Simulation summary

With PBE0-D3(BJ), we obtain for the gas-phase reaction GaHBr2 → GaHBr + Br a r(Ga-Br), leaving ligand, reactant geometry of 2.264 Å, a total Wiberg-Mayer bond order to the dissociating ligand of 1.07, a relaxed force constant (1/compliance constant) of the scissile bond of 211 N/m, a q_Bader(leaving ligand) in the reactant of -0.51 e and a D_e to unrelaxed fragments of 381 kJ mol⁻¹.
Calculations on the gas-phase reaction GaBr3 → GaBr2 + Br with PBE0-D3(BJ) yield a r(Ga-Br), leaving ligand, reactant geometry of 2.251 Å, a total Wiberg-Mayer bond order to the dissociating ligand of 1.05, a relaxed force constant (1/compliance constant) of the scissile bond of 221 N/m, a q_Bader(leaving ligand) in the reactant of -0.47 e and a D_e to unrelaxed fragments of 353 kJ mol⁻¹.